Simulation summary

[r²SCAN] gold (Au) [Fm-3m], unsupported 0.71-nm-thick nanosheet with (111) faces, made, 3 atomic layers, 300 K, current along [10-1] (remark: not checked against measurements): ballistic-limit G/W = 8.92 G₀/nm, specific ballistic conductance Gb/A = 0.967 ×10¹⁵ S/m², ballistic conductance per area normalized to the bulk value = 1.07, conductivity relative to bulk at the same constant relaxation time = 1.06
[PBEsol] In/F co-substituted anatase TiO2 with 2 In on the Ti sublattice and 2 F on the O sublattice per 8 f.u., lowest arrangement found, stress-free, space group P-421m, the ideal anatase cell's axes a ≤ b (remark: the same calculation in r2SCAN+rVV10 missed its lab check): a-axis soft-mode frequency = 150 1/cm, b-axis soft-mode frequency = 150 1/cm, soft-mode frequency along the c axis = 170 1/cm, relative contribution of the soft mode to the lattice dielectric constant along a = 0.12, ratio of the soft-mode dielectric strength to the ionic permittivity along b = 0.12, soft-mode fraction of the ionic dielectric tensor component ε_ion,cc = 0.33